First-principles data

When an F atom (bonded to B, and to Zr of the surface; one of 2 alike) of intact adsorbed BF3 on clean (-111)-oriented monoclinic ZrO2 surface (coverage 0.75 per nm²) is calculated with r²SCAN+rVV10, the F-B bond distance is 1.47 Å, the interatomic distance of the F-Zr bond (adsorbate to substrate) is 2.32 Å and the Δz above the uppermost heavy atom of the adsorbate-free surface is 1.2 Å.